Compound & Space group & System & Functional & Remark & Result \\
\hline
monoclinic P21/c phase of Hf0.25Zr0.75O2 with 6.25% uncompensated vacancies on the O sublattice & - & stress-free, one quasi-random Zr24Hf8O60 cell & r2SCAN+rVV10 & not checked against measurements & theoretical band gap (counting any defect levels) 0.90 eV \\
Co(cyclo[CCHCHCHCH]) adsorbed on Co(0001) & - & - & rev-vdW-DF2 & - & net Bader charge on the adsorbate -0.46 e; work function change on adsorption (one adsorbate per 0.85 nm²) -0.88 eV; highest harmonic wavenumber of the adsorbate 3090 cm-1 \\
MgO & Fm-3m & P on O's site, with the pure elements as reservoirs & r2SCAN with HSE06 band edges & not checked against measurements & formation energy with Fermi level in mid gap 10.37 eV; most stable charge with Fermi level in mid gap 0.00 e \\
otherwise hydrogen-covered silicon (001)-(2×1) surface with SB steps in the rebonded configuration & - & reaction SiH3CH3(g) → SiH2CH3* + H* (dissociative adsorption; SiH2CH3 goes to the Ge atom and H to the Si atom) at two neighbouring rebonded atoms at a step's foot (bare Si and bare Ge), 4.73 nm² cell & transition-state theory on HSE06-D3(BJ)//r2SCAN+rVV10 & r2SCAN+rVV10 missed its lab check on barriers & log10 of the rate constant of crossing the barrier in s⁻¹ (from the adsorbed state, 800 °C) 11.1; log10 of the rate constant of crossing the barrier in s⁻¹ (from the adsorbed state, 1000 °C) 11.3 \\
magnesium–rubidium neutral-atom pair in isolation & - & lowest electronic state found, relative to the separate atoms & scalar-relativistic LDA & not checked against measurements & interaction energy (1.8 Å apart) 7.118 eV; interaction energy (2 Å apart) 4.353 eV; interaction energy (2.2 Å apart) 2.798 eV; interaction energy (2.4 Å apart) 1.772 eV; interaction energy (2.6 Å apart) 1.032 eV; interaction energy (2.8 Å apart) 0.529 eV \\
the aqueous oxidation of the Ge-H bond of GeH2(SiH3)-H (a cluster model of SiGe) by peracetic acid & - & 3 further explicit waters, etchant at 1 mol/L, one-step oxidation & ωB97M-V/SMD//B3LYP-D4 & this method missed its lab check; probably too high, as this functional overestimates saddles with a long O-O bond & Gibbs energy of the transition state relative to the separated reactants (Ge-O forms, H-O forms, Ge-H breaks and O-O breaks, 25 °C) 133.9 kJ/mol \\
gas-phase dissociative ionization e⁻ + ZnCl(OMe) → ZnCl + OCH3⁺ (rearranged) + 2 e⁻ & - & - & ωB97M-V//ωB97X-D3(BJ) & not checked against measurements & thermochemical threshold energy at 0 K 10.60 eV \\
wurtzite GaN with Sc on 16.7% of the cation sites & - & (0001) film at +1% biaxial strain, one quasi-random Ga40Sc8N48 cell, uniform polarization reversal through the layered hexagonal structure & r2SCAN meta-GGA & - & spontaneous polarization (half the charge switched along c) 121.5 μC/cm² \\
SiCl2OCH(CH3)2 adsorbed on the (131) surface of C54-phase TiSi2 with mixed Si/Ti termination (lattice parameters a < b < c) & - & - & RPBE//rev-vdW-DF2 & the same calculation in rev-vdW-DF2 missed its lab check; some starts fell apart, so it may be short-lived & formation energy (against CH4(g), H2O(g), SiH4(g), HCl(g) and H2(g)) -0.53 eV \\
tin–lanthanum neutral-atom pair in isolation & - & lowest electronic state found, spin-unrestricted & scalar-relativistic PBE0 & unlike r2SCAN's & net number of unpaired spins (0.6 Å apart) 5 \\
antiphase boundary on (0 0 1) with displacement vector 1/2[1 0 0] in fluorite NiSi2 & - & - & RPBE & not checked against measurements & antiphase boundary energy 0.918 J/m² \\
hydrolytic Si–N scission mediated by aqueous NH3 in a Si(NH2)2F-NHSiH3 cluster representing silicon nitride & - & 3 further explicit waters, etchant at 1 mol/L, associative path & ωB97M-V/SMD//B3LYP-D4 & this method missed its lab check; the change with temperature is unreliable; probably overstates the barrier, as another protonated group would leave first; another path, with a much lower barrier, may be taken instead; ωB97M-V's Si-N barriers are far below those from measured etch rates & Gibbs energy barrier at 80 °C (largest rise from the reactants or any minimum reached first) 60.2 kJ/mol; log10 of the Eyring rate per bond in s⁻¹ (80 °C, 1 mol/L of etchant) 4.0 \\
gaseous Sb(NH2)⁺ & - & cation of: amidoantimony & ωB97M-V//ωB97X-D3(BJ) & - & ground-state spin multiplicity 2 \\
Ni(001)/Pca2_1-Hf0.5Zr0.5O2(001)/Ni(001) junction in short circuit & - & 8 cation planes thick, ordered alloy, fcc Ni strained to fit the film, abrupt single-domain model, polarization counted from cubic fluorite, planes counted from the interface that the polarization points away from & r2SCAN+rVV10 & not checked against measurements & mean cation Bader charge in cation plane 1 2.58 e; mean cation Bader charge in cation plane 2 2.67 e; mean cation Bader charge in cation plane 3 2.67 e; mean cation Bader charge in cation plane 4 2.67 e; mean cation Bader charge in cation plane 5 2.67 e; mean cation Bader charge in cation plane 6 2.67 e \\
c-Si & - & substitutional magnesium (Mg_{Si}), charge +1, spin 3/2, about Td symmetry, nucleus: Si with 4 Si at 2.33 to 2.36 Å, 3.9 Å from the atom with the most spin, mean of 12 alike & HSE06 hybrid DFT & - & net spin on the atom (in its Voronoi cell) 0.030 electrons; net p spin on the atom (in its PAW sphere) 0.009 electrons; net d spin on the atom (in its PAW sphere) 0.004 electrons \\
β-Si3N4(0001) with 6.0 surface NH2 and 6.0 surface NH species per square nanometre & - & reaction N-H* + N-SiH2Cl* → (N)2SiH2* + HCl (later ligand exchange; following N-H* + SiH2Cl2 → N-SiH2Cl* + HCl; the grafted Si is bonded to one NH of the surface), 1.50 nm² cell & transition-state theory on ωB97M-V//r2SCAN+rVV10 & r2SCAN+rVV10 missed its lab check on barriers; may be largely strain; the products lie above the transition state & log10 of the rate constant of crossing the barrier in s⁻¹ (100 °C) -12.2; log10 of the rate constant of crossing the barrier in s⁻¹ (200 °C) -7.1; log10 of the rate constant of crossing the barrier in s⁻¹ (300 °C) -3.8; log10 of the rate constant of crossing the barrier in s⁻¹ (400 °C) -1.5 \\
one Cu atom on free-standing pristine monolayer 1H-WSe2, at 4% biaxial tension & - & - & rev-vdW-DF2 on r2SCAN+rVV10 geometries & the same calculation in r2SCAN+rVV10 missed its lab check & binding energy (at its deepest site, against the free atom, positive if bound) 1.06 eV; energy relative to the free atom (at the transition state for passing through) -0.03 eV \\
Hf0.5Zr0.5O2 (polar orthorhombic, Pca2_1) co-doped with Y on 6.25% and Gd on 6.25% of cation sites, with charge-compensating vacancies on 3.12% of the O sublattice & - & stress-free, one quasi-random Hf14Zr14Y2Gd2O62 cell, single domain, axis 1 the long one and 3 along the polarization as counted from fluorite & HSE06 hybrid DFT & not checked against measurements & elastic constant C11 315 GPa; elastic constant C22 381 GPa; elastic constant C33 385 GPa; elastic constant C23 130 GPa; elastic constant C13 101 GPa; elastic constant C12 133 GPa \\
gaseous RuHCl3 & - & name: trichlorohydridoruthenium & B2GP-PLYP-D3(BJ)//ωB97X-D3(BJ) & a ground state's spin is unsure & electronic energy of the triplet relative to the singlet 0.13 eV \\
amorphous InGaZnO4 of low density (5.24 g/cm³) & - & H atom (of a hydroxyl; nearest O at 0.992 and 1.68 Å; its O has Ga at 1.85 Å (which has 4 O), In at 2.18 Å (5 O)) at interstitial H (charge -1; as a hydroxyl; nearest metals Ga at 2.5 Å, In at 2.6 Å, Zn at 2.8 Å, In at 3.0 Å and In at 3.1 Å) & r2SCAN meta-GGA & such values missed their lab check, which had only other elements; a learned potential made the glass; metals trap two of the electrons, and in HSE06 such forms are almost never as stable as charge +1 & quadrupole coupling C_Q of ²H 0.211 MHz; field-gradient asymmetry η 0.10 \\
amorphous indium gallium zinc oxide with an atomic ratio of In:Ga:Zn = 1:1:2 & - & Ga atom (bonded to 4 O; 2.60 Å from the defect) at interstitial H (charge +1; as a hydroxyl; nearest metals Ga at 2.4 Å, Ga at 2.6 Å, In at 2.8 Å, Zn at 3.1 Å and In at 3.3 Å) & r2SCAN meta-GGA & such values missed their lab check; a learned potential made the glass & quadrupole coupling C_Q of ⁷¹Ga -18.9 MHz; field-gradient asymmetry η 0.52 \\
substitutional Y_Hf defect at the (100) 180° domain wall of Pca2_1 HfO2 & - & with the tetragonal pattern reversed and the polar layers in register, charge -1, defect at (0, 0, 0) of the non-polar parent's cell, one defect per 51 Å² of wall & PBEsol on r2SCAN+rVV10 geometries & not checked against measurements; uncorrected for its images' field, which can attract the wall & binding energy to the wall (positive if they attract) 0.126 eV; size of its energy difference between the two domains 0.002 eV \\
substitutional Si on the Ru site at the Σ3 (111)[1-10] symmetric tilt grain boundary of CsCl-type RuAl & - & one solute atom per 0.62 nm² & RPBE & not checked against measurements; the fracture surfaces are metastable & Rice-Wang change in the work of separation per solute atom (negative if embrittling) (solute at its most stable site on either fracture surface) -0.85 eV \\
gaseous In(NEt2)3 & - & - & PBE0-D3(BJ) & - & dipole moment 0.62 D; HOMO energy -5.47 eV; theoretical HOMO-LUMO gap 5.03 eV; zero-point energy 1087.4 kJ/mol; standard entropy at 298 K 673 J/(mol K); harmonic wavenumber of the strongest infrared band 2967 cm-1 \\
hydrogenated amorphous silicon carbon nitride (SiCN:H) with 39 at.% H (model composition Si36N22C28H54) & - & reaction Si-H + H2O → Si-OH + H2 of one molecule with one Si-H bond, at one 1.5 Å bond picked as typical, with the attacked Si bonded to 1 H, 1 N and 2 C, and the leaving H to 1 Si & PBE0-D3(BJ) on r2SCAN+rVV10 geometries & barely checked against measurements; the glass is a bond-switching model; probably about 0.2 eV too low, to judge by coupled cluster on molecules & transition-state energy (relative to the free gas and the empty glass) 1.58 eV; activation barrier (from the molecule's lowest state beside the bond) 2.02 eV \\
reaction Ru(C2H5)Cp(CO)* → Ru(C2H5)(CO)* + (Cp)* on Ru(0001) & - & - & r2SCAN+rVV10//rev-vdW-DF2 & the same calculation in rev-vdW-DF2 missed its lab check; DFT didn't follow the whole path & activation barrier from the adsorbed reactant 0.64 eV \\
Si2 V1 & P6222 & randomly distributed substitutional V on Si sites, 5.8 per 100 lattice sites, or 9% of the Si sites & DFT (PBEsol) & - & typical distance from V to the nearest V 2.56 Å; typical distance from V to the nearest Si 2.48 Å; typical distance from Si to the nearest Si 2.48 Å \\
AlB2-type MgB2 & P6/mmm & r2SCAN structure & DFT (PBEsol) & - & ballistic conductance per area (across the (0001) plane) 0.712 ×10¹⁵ S/m²; ballistic conductance per area (across the (10-10) plane) 0.861 ×10¹⁵ S/m²; ballistic conductance per area (across the (11-20) plane) 0.862 ×10¹⁵ S/m²; ballistic conductance per area (across the (10-11) plane) 0.829 ×10¹⁵ S/m² \\
loss of one F atom from adsorbed SiHF2 to the surface, forming SiHF* and F*, on Si-terminated TaSi2(10-12) & - & - & optB88-vdW//rev-vdW-DF2 & the same calculation in rev-vdW-DF2 missed its lab check; the surface itself rearranges & activation barrier from the adsorbed reactant 0.23 eV \\
amorphous indium gallium zinc oxide with an atomic ratio of In:Ga:Zn = 5:1:3 & - & Ga atom (bonded to 4 O; 2.78 Å from the defect) at an O vacancy holding one H (charge +1; as H on metal; the missing O was bonded to 2 In, 1 Ga and 1 Zn; nearest metals In at 2.0 Å, In at 2.2 Å, Zn at 2.5 Å, Ga at 2.8 Å and Zn at 3.6 Å) & LAK on r2SCAN geometries & such values missed their lab check; a learned potential made the glass; the structure isn't a minimum in HSE06 & quadrupole coupling C_Q of ⁷¹Ga 17.8 MHz \\
gaseous AlH3(OH2)⁺ & - & doublet, cation of: aquatrihydridoaluminium & ωB97X-D3(BJ) & - & largest H-Al-O angle 108 degrees \\
Bi-doped monoclinic ZrO2 (P21/c) with Bi on 6.25% of cation sites and charge-compensating vacancies on 1.56% of O sites & - & stress-free, one quasi-random Zr30Bi2O63 cell & HSE06 hybrid DFT & not checked against measurements & shortest edge of the pseudocubic cell 5.167 Å; middle edge of the pseudocubic cell 5.235 Å; longest edge of the pseudocubic cell 5.340 Å \\